Simulation summary

Calculations on HfNb3B8 (P6/mmm, #191) with PBEsol yield a formation enthalpy of -0.9 eV per atom. With SevenNet-0 (machine-learned potential), we obtain for HfNbB2 (R-3m, #166) a formation enthalpy of -0.5 eV per atom. With LDA, we obtain for W2Si3 (I4/mmm, #139) a formation enthalpy of -0.2 eV per atom. Calculations on HgAl2Te4 (I-4) with SCAN (remark: doubtful: it includes the strain energy of another functional's geometry) yield a formation enthalpy of -0.4 eV per atom.